hexagonal CaGa2P2 (space group P63/mmc, #194), under 3 GPa
functional: r²SCAN
average volume per atom: 20 Å3/atom